Calculated properties

formula	symmetry	method	mean interband ε2 from 800 to 2500 nm
ErNb6Sn5	R-3m	r2SCAN	40
intermetallic TaPd5	Cmmm, #65	r2SCAN	33
intermetallic Ba4Hg3In	I4/mmm, #139	r2SCAN	28
calcium manganese germanide (CaMnGe3)	P63/mmc, #194	r2SCAN	24
intermetallic LaPtAl	P-62m, #189	r2SCAN	35
ZrGeSb	P4/nmm, #129	r2SCAN	14
TaCu5Au4	P4/mmm	r2SCAN	48
intermetallic Hf3ZrIr12	P4/mmm, #123	r2SCAN	35
intermetallic Pd5Cu3	Fmmm, #69	r2SCAN	44
strontium magnesium rhodium germanide (SrMgRh2Ge2)	P4mm, #99	r2SCAN	20
intermetallic ScPd2In2	P-3m1, #164	r2SCAN	13
intermetallic SrPdAl6	P4/mmm, #123	r2SCAN	29
intermetallic Rh2PdPt3	P4/mmm, #123	r2SCAN	85
MnRh2Ir	P4/mmm	r2SCAN	83
Cu2Au6In	C2/m	r2SCAN	33
intermetallic Ag4Zn	Immm, #71	r2SCAN	6.6
Ti2AuZn	P4/mmm	r2SCAN	27
titanium gallium carbide (Ti2GaC)	R-3m, #166	r2SCAN	25
intermetallic LaPd2Au3	Imm2, #44	r2SCAN	28
titanium palladium silicide (Ti2PdSi2)	P4/mbm, #127	r2SCAN	37
intermetallic V2Mo3Al	C2/m, #12	r2SCAN	60
intermetallic V2Mo3Ru	I41/amd, #141	r2SCAN	48
scandium zirconium germanide (ScZrGe2)	P2/c, #13	r2SCAN	31
intermetallic Mg4GaSn3	Pmm2, #25	r2SCAN	19
intermetallic HfTi2	P6/mmm, #191	r2SCAN	41
La3PdCu2In3	P-62m	r2SCAN	32
niobium nickel phosphide (NbNiP2)	Pnma, #62	r2SCAN	35
intermetallic Hf3MnCo2	P4/mmm, #123	r2SCAN	21
ScIrH3	Cmcm	r2SCAN	2.9
intermetallic Mg4SnBi	C2/c, #15	r2SCAN	12
intermetallic IrIn2Sn	Cmcm, #63	r2SCAN	38
intermetallic Ti2IrPt	Cmmm, #65	r2SCAN	25